[MACE-MPA-0 (machine-learned potential)] ordered Mo0.5W0.5Si2 in P4/nmm: elastic constant C44 = 169.4 GPa, Poisson's ratio (Hill average) = 0.222, longitudinal speed of sound in a polycrystal = 8.121 km/s, transverse speed of sound in a polycrystal = 4.855 km/s, elastic Debye temperature = 671.2 K